An In atom (bonded to 6 O; 2.75 Å from the defect) at interstitial H (charge -1; as a hydroxyl; nearest metals Zn at 2.5 Å, Ga at 2.7 Å, Zn at 2.7 Å, In at 2.8 Å and Zn at 2.8 Å) in a-InGaZnO4 was studied in r²SCAN (remark: not checked against measurements; a learned potential made the glass; metals trap two of the electrons, and in HSE06 such forms are almost never as stable as charge +1; includes a lasting rearrangement of the glass; without the cell's charged background, about 0.2 eV higher per unit of positive charge; with the core hole its sign may differ), where its initial-state indium 1s core-electron binding energy minus its mean value in the film without defects equals -0.07 eV and its change in the atom's initial-state In 1s binding energy on introducing the defect equals 0.32 eV.